[HSE06+D3] RhScBr6 (C2): computed smallest direct gap = 3.125 eV